Calculated properties

C2H4 on Ru(0001) with every fcc hollow filled by H (adsorbed as the whole molecule, 0.99 per square nanometre) was studied in vdW-DF2 (remark: not checked against measurements), where its adsorption energy (negative if bound) equals -0.19 eV.
Within r2SCAN-D4//ωB97X-D3(BJ), the CH2Cl⁺ + CH2Cl⁻ channel in electron-impact dissociation of gas-phase CH2ClCH2Cl (parent molecule: 1,2-dichloroethane) (remark: not checked against measurements) is found to have a thermochemical threshold energy at 0 K of 11.78 eV.
Within LAK on r2SCAN geometries, a Ga atom (neighbours O at 1.83, 1.85, 1.85 and 1.92 Å; nearest metal Zn at 3.05 Å; 3.78 Å from the defect) at an O vacancy (charge +2; the missing O was bonded to 2 In, 1 Ga and 1 Zn; nearest metals Ga at 2.1 Å, In at 2.4 Å, Zn at 2.6 Å, In at 2.8 Å and Zn at 3.2 Å) in amorphous InGaZnO4 (remark: such values missed their lab check; a learned potential made the glass; includes a lasting rearrangement of the glass) is found to have a quadrupole coupling C_Q of ⁷¹Ga of 13.1 MHz and a field-gradient asymmetry η of 0.41.
Within LAK on r2SCAN geometries, an O atom (bonded to 3 In; 3.02 Å from the defect) at interstitial H (charge -1; as a hydroxyl; nearest metals In at 2.4 Å, Zn at 2.5 Å, In at 2.5 Å, In at 2.8 Å and In at 2.9 Å) in amorphous 4:1:1 indium-gallium-zinc oxide (remark: such values missed their lab check; a learned potential made the glass; metals trap two of the electrons, and in HSE06 such forms are almost never as stable as charge +1; includes a lasting rearrangement of the glass) is found to have a quadrupole coupling C_Q of ¹⁷O of 2.84 MHz.
Within HSE06, the point defect Fe_Si in 3C-CSi (lowest formation energy configuration for each q) (remark: the spin is unsure; not checked against measurements) is found to have a relaxation volume (charge +1, Fermi level at the valence band top) of 0.2 Å³, a relaxation volume (charge +1, Fermi level at the conduction band bottom) of -0.2 Å³, a slope of the formation energy with tensile biaxial strain in the (001) plane (charge +1, Fermi level at the valence band top, minimum over orientations) of -14 meV/%, a slope of the formation energy with tensile biaxial strain in the (001) plane (charge +1, Fermi level at the valence band top, maximum over orientations) of 15 meV/%, a slope of the formation energy with tensile strain under uniaxial stress along [110] (charge +1, Fermi level at the valence band top, minimum over orientations) of -8 meV/% and a slope of the formation energy with tensile strain under uniaxial stress along [110] (charge +1, Fermi level at the valence band top, maximum over orientations) of 8 meV/%.
Within transition-state theory on r2SCAN+rVV10, the reaction SiCl2(g) + Cl* → SiCl3* (insertion in a surface bond) at a surface Si atom on chlorine-covered silicon (001)-2×1 surface with its in-plane lattice parameter changed by +1.5% (lateral cell area of 2.44 nm²) (remark: not checked against measurements) is found to have a log10 of the rate of crossing the barrier in s⁻¹ (from the gas at 1 Torr, per free site, 400 °C) of 0.5, a log10 of the rate of crossing the barrier in s⁻¹ (from the gas at 1 Torr, per free site, 600 °C) of 0.7, a log10 of the rate of crossing the barrier in s⁻¹ (from the gas at 1 Torr, per free site, 800 °C) of 0.9, a log10 of the rate of crossing the barrier in s⁻¹ (from the gas at 1 Torr, per free site, 1000 °C) of 1.0, a log10 of the rate constant of crossing the barrier in s⁻¹ (from the adsorbed state, 400 °C) of 9.4 and a log10 of the rate constant of crossing the barrier in s⁻¹ (from the adsorbed state, 600 °C) of 9.9.
A Si atom (in C3H7ClSi; bonded to C and Cl, and to O of the surface) of the adsorbed product of the step O-Si(nPr)Cl2* + H → O-Si(nPr)Cl* + HCl (earlier: Si(nPr)Cl3 binds at O-H and loses Cl as HCl) on α-cristobalite SiO2(101) surface with 4.9 single silanol groups per nm² (at a coverage of 0.61/nm²) was studied in HSE06 ΔSCF on r2SCAN+rVV10 geometries (remark: not checked against measurements; the product may have lower forms), where its core-level Si 2p3/2 binding-energy shift (relative to Si bonded to C and 3 Cl in gaseous Si(nPr)Cl3) equals -1.19 eV.
Interstitial Ir in α-Al2O3 (R-3c) (net spin 1 μB at charge 0 and 0 μB at charge -1, in a metastable form at charge 0) was studied in HSE06 (remark: one charge is never the lowest (negative U); such values missed their lab check), where its relaxation energy (charge 0, from the geometry of charge -1) equals 1.76 eV, its Huang Rhys factor (charge 0, from the geometry of charge -1) equals 62, its effective phonon energy (charge 0, along the 0/-1 configuration coordinate) equals 23 meV, its relaxation energy (charge -1, from the geometry of charge 0) equals 1.53 eV, its Huang Rhys factor (charge -1, from the geometry of charge 0) equals 52 and its effective phonon energy (charge -1, along the 0/-1 configuration coordinate) equals 23 meV.